First-principles data

Calculations on an O atom (of a hydroxyl; neighbours In at 2.13 Å (which has 6 O), In at 2.13 Å (5 O); H at 0.982 Å; 0.98 Å from the defect) at interstitial H (charge +1; as a hydroxyl; nearest metals Ga at 2.4 Å, In at 2.7 Å, In at 2.8 Å, Ga at 3.1 Å and Ga at 3.3 Å) in amorphous indium gallium oxide with an atomic In:Ga ratio of 1:1 (spectral broadening 1 eV, measured ZnO peak used as the energy calibration standard) with r2SCAN with half a core hole (remark: such values missed their lab check; a learned potential made the glass) yield a X-ray absorption onset E_onset at the O K edge (0.25 Mb criterion) of 533.31 eV, a centroid energy of the O K-edge absorption spectrum between 528 and 548 eV of 540.04 eV, an O K-edge NEXAFS peak position (1st of 3) of 534.9 eV, an O K-edge absorption peak energy (2nd of 3 peaks) of 537.6 eV and an energy of the 3rd of 3 peaks in the O K-edge XAS spectrum of 540.7 eV.
With r2SCAN+rVV10, we obtain for the band of the twist of SiH2 bonded to I and O (mixed with the rock of SiH2 bonded to I and O; one mode per cell) at the reacting site after the step O-H* + SiH2I2 → O-SiH2I* + HI on α-cristobalite SiO₂(101) slab bearing 4.9 single silanols (≡Si-OH) per square nanometer of surface (in-plane cell area of 1.6 nm²) (remark: not checked against measurements; the product may have lower forms) a per-cell infrared absorption intensity for light polarized normal to the surface of 9.2 km/mol.
With DFT-r2SCAN, we obtain for an O atom (bonded to 3 Zn; to 1 In and 3 Zn without the defect; 1.92 Å from the defect) at interstitial H (charge -1; as a hydroxyl; nearest metals Zn at 2.2 Å, In at 2.6 Å, Zn at 2.9 Å, In at 3.1 Å and In at 3.1 Å) in amorphous indium zinc oxide with an atomic In:Zn ratio of 2:1 (remark: not checked against measurements; a learned potential made the glass; the structure isn't a minimum in HSE06; it may ionize in a larger cell; metals trap two of the electrons, and in HSE06 such forms are almost never as stable as charge +1; includes a lasting rearrangement of the glass; without the cell's charged background, about 0.2 eV higher per unit of positive charge; with the core hole its sign may differ) an O 1s XPS binding energy shift (initial-state approximation) referenced to the mean of all O sites in the defect-free film of -0.28 eV and an initial-state contribution to the O 1s binding energy shift, referenced to the same atom with no defect present of -0.53 eV.
Calculations on an O atom (neighbours Ga at 1.82 Å (which has 4 O), Zn at 1.92 Å (4 O), Zn at 2.01 Å (4 O); 3.04 Å from the defect) at an O vacancy holding two H (charge 0; as two H on metals; the missing O was bonded to 1 Ga and 3 Zn; nearest metals Zn at 1.7 Å, Zn at 1.9 Å, Zn at 2.5 Å, Ga at 3.1 Å and In at 3.4 Å) in glassy InGaZnO₄ with HSE06 ΔSCF on r2SCAN geometries (remark: not checked against measurements; a learned potential made the glass) yield a ΔE_B(O 1s) with respect to the pristine-film O average of -0.45 eV.
Calculations on Co(CH₂CHCH₂)(CO)* dissociation into Co(CH₂CHCH₂)* and CO* on the Co/Si-terminated CoSi(100) surface with RPBE//rev-vdW-DF2 yield a forward barrier E_a,fwd, referenced to the adsorbed reactant of 0.23 eV.
With a collision-limit estimate on ωB97M-V//PBE0-D3(BJ), we obtain for the gas-phase reaction ReCp(CO)2(PMe3) → ReCp(CO)(PMe3) + CO (remark: not checked against measurements; a ground state's spin is unsure) an upper limit of log10 k∞ (k∞ in s⁻¹) at 200 °C of -14.2, an upper limit of log10 k∞ (k∞ in s⁻¹) at 300 °C of -8.5 and an upper limit of log10 k∞ (k∞ in s⁻¹) at 400 °C of -4.5.
With DFT-r2SCAN, we obtain for an O atom (of a hydroxyl; neighbours Ga at 1.85 Å (which has 4 O), Ga at 1.97 Å (4 O); H at 0.984 Å; 0.98 Å from the defect) at interstitial H (charge -1; as a hydroxyl; nearest metals Ga at 2.5 Å, Ga at 2.5 Å, Zn at 2.9 Å, Ga at 3.0 Å and Ga at 3.2 Å) in amorphous gallium zinc oxide with an atomic Ga:Zn ratio of 2:1 (remark: such values missed their lab check; a learned potential made the glass; metals trap two of the electrons, and in HSE06 such forms are almost never as stable as charge +1; includes a lasting rearrangement of the glass) an electric quadrupole coupling constant C_Q of the O-17 nucleus of 6.90 MHz and a quadrupolar asymmetry of 0.75.
With HSE06 ΔSCF on r2SCAN+rVV10 geometries, we obtain for a C atom (in CH3; bonded to 3 H, and to Al of the surface; one of 2 alike) of reacted InMe3 (split into CH3In (on N) and 2 × CH3 (on Al)) on bare AlN(10-10) (coverage 1.08 per nm²) (remark: its lab check passed, but had no case like this; other products may be lower) an E_B(C 1s) (adsorbate-free surface E_vac = 0, calibrated to one experimental line) of 288.18 eV.
Calculations on Cu substituting for Al at the metastable form of the coincidence interface of Al-terminated θ-CuAl2(001) with Ta-terminated WC-type TaN(0001) (interface supercell with 3:15 surface cells, twist 15°, TaN strain components 0.1% and -3.7%, 1 antisite atom per 1.08 nm²) with RPBE (remark: the same calculation in r2SCAN missed its lab check; an idealized interface, with no sites tried inside the TaN; the clean interface may be only metastable; the conductor would break within itself first; the fracture surfaces are metastable) yield a per-antisite change in the ideal work of separation (Rice–Wang), TaN fracture surface, negative if embrittling of -0.99 eV.
With DFT-r2SCAN, we obtain for the point defect Nᵢ in HfZrO₄ [Pc] (polar orthorhombic phase, alternating Hf/Zr (001) layers, charge state +3) an O Bader charge (one atom, 3.9 Å from the defect center) of -1.33 e.
Calculations on the (F(O)–N(O)) defect complex in m-HfO₂ (q = +1, S = 1/2, 3-fold and 3-fold coordinated O sites with mean Hf–O distances of 2.08 and 2.08 Å, approximate C1 symmetry) with DD-PBE0 on HSE06 geometries (remark: this charge is never the stable one) yield a summed spin population Σρ(F) of 0.01 electrons, a summed spin population Σρ(Hf) of 0.00 electrons, a summed spin population Σρ(N) of 0.84 electrons and a summed spin population Σρ(O) of 0.15 electrons.
With optB88-vdW//rev-vdW-DF2, we obtain for SiH₂Cl adsorbed on the SiCl-precovered Si-terminated CoSi₂(111) surface (5.4 SiCl/nm²) (in-plane cell area 1.12 nm²) (remark: the same calculation in rev-vdW-DF2 missed its lab check on clean surfaces) a formation energy E_f with respect to gaseous SiH₄, HCl and H₂ of -1.60 eV and an adsorption energy penalty vs. the clean surface (positive = weaker binding) of 0.12 eV.
Calculations on the reaction acac* + NH3* → Hacac* + NH2* on Ni(111) (Hacac: acetylacetone (enol), acac: acetylacetonate) with r2SCAN+rVV10//rev-vdW-DF2 (remark: not checked against measurements) yield an energy of reaction with all species adsorbed separately of 0.65 eV.
With DFT-r2SCAN, we obtain for an In atom (bonded to 5 O; 3.45 Å from the defect) at an O vacancy holding one H (charge +1; as H on metal; the missing O was bonded to 1 In, 2 Ga and 1 Zn; nearest metals Zn at 1.9 Å, In at 2.0 Å, Ga at 2.4 Å, Ga at 2.9 Å and Ga at 3.2 Å) in non-crystalline In–Ga–Zn oxide with [In]:[Ga]:[Zn] = 1:2:1 (remark: such values missed their lab check, which had only other elements; a learned potential made the glass; includes a lasting rearrangement of the glass) a ¹¹⁵In nuclear quadrupole coupling constant (C_Q) of 266 MHz and a quadrupolar asymmetry of 0.89.
Calculations on aluminum-on-osmium-site plus osmium monovacancy pair in OsAl [Pm3̄m] with DFT-r2SCAN (remark: this method missed its lab check on diffusion in compounds; uses lower magnetic states in which it wasn't relaxed) yield an effective defect formation energy in the stoichiometric compound at 300 °C of 2.29 eV.
Calculations on NH2 adsorbed on Ni/Si-terminated NiSi(111) with RPBE//rev-vdW-DF2 (remark: the same calculation in rev-vdW-DF2 missed its lab check) yield a reaction energy of formation from gaseous NH₃ and gaseous H₂ of -0.68 eV.
With rev-vdW-DF2//r2SCAN+rVV10, we obtain for the etch step (*N)3Si(NH2) + HF(g) + H2O(g) → (*N)3SiF + H2O(g) + NH3(g) (HF replacing NH2, with H2O as the proton's relay) on a-Si₃N₄ with 4.3 NH₂/nm² and 4.3 NH/nm² (four-coordinate Si site, Si-N = 1.73/1.73/1.79/1.79 Å in the initial state, 1.73 Å bond dissociates, 1.16 nm² periodic cell) (remark: r2SCAN+rVV10 missed its lab check on barriers; a higher saddle may lie on the way; its edge-sharing tetrahedra may be unusually reactive; one patch of a glass that a learned potential made; one site of one small amorphous model; the saddle covers only a later part of the step; the surface is metastable, as it has a lower form) a barrier height ΔE‡ above the adsorbed pre-reaction complex of 1.12 eV and a transition-state energy minus the sum of the isolated reactant energies of -0.56 eV.
Calculations on the reaction Rh(acac)2* → Rh(CH3C(O)CHC(CH2)O)(acac)* + H* on Rh(211) (acac: acetylacetonate) with r2SCAN+rVV10//rev-vdW-DF2 (remark: the same calculation in rev-vdW-DF2 missed its lab check; the slab's lower magnetic state isn't used) yield a forward barrier E_a,fwd, referenced to the adsorbed reactant of 0.25 eV.
With DFT-r2SCAN, we obtain for an O atom (bonded to 3 Ga; 3.49 Å from the defect) at interstitial H (charge +1; as a hydroxyl; nearest metals Ga at 2.2 Å, Ga at 2.3 Å, Ga at 2.6 Å, Ga at 2.9 Å and Ga at 2.9 Å) in glassy Ga₂O₃ (remark: not checked against measurements; a learned potential made the glass; includes a lasting rearrangement of the glass; without the cell's charged background, about 0.2 eV higher per unit of positive charge; with the core hole its sign may differ) an O 1s XPS binding energy shift (initial-state approximation) referenced to the mean of all O sites in the defect-free film of -0.39 eV and an initial-state contribution to the O 1s binding energy shift, referenced to the same atom with no defect present of -0.04 eV.
With transition-state theory on HSE06-D3(BJ)//r2SCAN+rVV10, we obtain for the reaction MoO2Cl* + H2 → MoHOCl(OH)* on amorphous TiO2 with 4.1 OH per nm², carrying the product of O-H* + MoO2Cl2 → O-MoO2Cl* + HCl (1.46 nm² cell, gas at 10 Pa) (remark: not checked against measurements; one patch of a glass that a learned potential made; the precursor's own reaction is doubtful; the product can fall back, so it assumes a further step that takes 1 s; with estimated vibrations) a log10 of the net turnover frequency in s⁻¹ at 150 °C, neglecting competing reactions of -17.0, a log10 of the net turnover frequency in s⁻¹ at 250 °C, neglecting competing reactions of -13.4, a log10 of the net turnover frequency in s⁻¹ at 350 °C, neglecting competing reactions of -12.6 and a log10 of the net turnover frequency in s⁻¹ at 450 °C, neglecting competing reactions of -12.5.
Calculations on hydrogen interstitial defect in amorphous In-Ga-Zn oxide of metal composition In:Ga:Zn = 2:2:1 (E_F at CBM, ½H₂ as reference state, 168-atom structure no. 3) with HISS (remark: a learned potential made the glass; not checked against measurements) yield a formation energy E^f[X^q] of the lowest-energy site, q = +1 of -0.65 eV and a formation energy at the energetically preferred site for net charge -1, taking only the hydride form for the -1 state of 0.42 eV.
With ωB97M-V//ωB97X-D3(BJ), we obtain for the gas-phase dissociative ionization e⁻ + GaH(OtBu) → GaH⁺ + OtBu + 2 e⁻ (remark: not checked against measurements) a thermodynamic energy threshold E_thr at 0 K of 10.78 eV.
With rev-vdW-DF2, we obtain for the reaction CH3C(N)CHO* → CH3C(N)CO* + H* on Cu(111) a length of the breaking C-H bond in the transition state of 1.69 Å, a transition-state imaginary-mode wavenumber with immobile slab atoms, sign dropped of 672 cm-1, a net charge on the adsorbate at the saddle point (Bader partitioning) of -0.84 e and a ZPE correction to E_a,fwd of -0.19 eV.
Calculations on an isolated pair of neutral Be and Mn atoms (lowest electronic state found, relative to the separate atoms) with scalar-relativistic Hartree-Fock (remark: not checked against measurements) yield a potential energy of interaction with the atoms 1.4 Å apart of 7.159 eV, a potential energy of interaction with the atoms 1.5 Å apart of 5.622 eV, a potential energy of interaction with the atoms 1.6 Å apart of 4.460 eV, a potential energy of interaction with the atoms 1.8 Å apart of 2.796 eV, a potential energy of interaction with the atoms 2 Å apart of 1.479 eV and a potential energy of interaction with the atoms 2.2 Å apart of 0.830 eV.
With r2SCAN+rVV10, we obtain for single Li atom on unsupported 1H-phase MoS₂ monolayer with one Mo atom removed (remark: not checked against measurements; a trap on the path costs more to leave; leaving the opening costs more) a permeation barrier across the sheet, referenced to the landing site of 0.01 eV.
With DLPNO-CCSD(T)/CBS//B3LYP-D4 plus ωB97M-V/SMD solvation, we obtain for HF₂⁻-induced rupture of the Si–C bond of SiF₃-CH₂SiH₃ (a molecular model of SiC or SiCO) in aqueous media (with 3 extra explicit water molecules and 1 M etchant, via an associative route) (remark: this method missed its lab check; the change with temperature is unreliable) a log10 of the Eyring rate constant per bond (s⁻¹) at 80 °C and 1 M etchant of -6.4.
Calculations on one Li atom on a free-standing trigonal-prismatic (1H) WSe₂ monolayer missing two adjacent Se atoms from its upper face (at the highest point of the minimum-energy path through the sheet) with r2SCAN+rVV10 yield a height relative to the layer mid-plane (negative below) of -0.68 Å, a net atomic charge of Li from Bader analysis of 0.81 e, a μ_Li (Hirshfeld) of 0.03 μB, a net spin moment of 1 μB, a closest Li–Se distance of 2.18 Å and a closest Li–W distance of 2.39 Å.
Calculations on a C atom (in C2H3O2; bonded to 3 H and C) of reacted acetic acid (split into C2H3O2 (on Mg) and H (on O)) on clean (100) surface of MgO (0.71 nm⁻² coverage) with HSE06 ΔSCF on r2SCAN+rVV10 geometries (remark: not checked against measurements; other products may be lower) yield a C 1s core-level shift (CLS) from the line of C with bonds to 3 H and to C in gas-phase AcOH of -1.74 eV.
With CCSD(T)//PBE0-D3(BJ), we obtain for the gas-phase reaction SiF3(NCO) → SiF3 + NCO (remark: not checked against measurements) a DH_298 (bond dissociation enthalpy) of 533.5 kJ/mol.
Calculations on the (O(C)–V(Si)) defect complex in 3C-SiC (3C polytype, charge +1, spin 3/2, about C3v symmetry, nucleus: Si with 4 C at 1.88 to 1.89 Å, 4.6 Å from the atom with the most spin, mean of 3 alike) with DFT-HSE06 (remark: a state with opposed spins is lower; not HSE06's ground state; the isotropic part lacks core polarization) yield a ²⁹Si HFC A_xx (principal value of smallest magnitude) of -1.54 MHz, a ²⁹Si hyperfine parameter A_2 (principal values ordered by magnitude) of -1.61 MHz and a largest-magnitude principal value of the ²⁹Si hyperfine tensor of -2.94 MHz.
Calculations on aqueous [GaF3(H2O)3] (octahedral, singlet) with ωB97M-V/SMD//B3LYP-D4 with no outer waters yield a lowest Wiberg index of any gallium–fluorine bond of 0.50, a Ga–F Wiberg bond index (highest value) of 0.52, a lowest Ga–O(H2O) WBI of 0.30 and a maximum Ga–OH₂ Wiberg bond index of 0.33.
With LAK on r2SCAN geometries, we obtain for indium-doped 4H-SiC (P6_3mc) containing 3.0×10²¹ cm⁻³ of substitutional In_C (6.25% of that sublattice) (periodic neutral impurity centers of 3m symmetry, hexagonal site with a first shell of 4 Si, pristine r2SCAN lattice vectors, non-SOC calculation) (remark: not checked against measurements; another form is close in energy, and other methods may prefer it) a calculated mean energy of the fourth-lowest majority-spin impurity band in the gap (above the valence band edge) of 3.24 eV, a calculated bottom of the fourth-lowest majority-spin impurity band in the gap (above the valence band edge) of 2.83 eV, a calculated top of the fourth-lowest majority-spin impurity band in the gap (above the valence band edge) of 3.72 eV, a filling of the fourth-lowest majority-spin impurity band in the gap of 0.0 %, a share on In of the fourth-lowest majority-spin impurity band in the gap of 32 % and a share on In's neighbors of the fourth-lowest majority-spin impurity band in the gap of 26 %.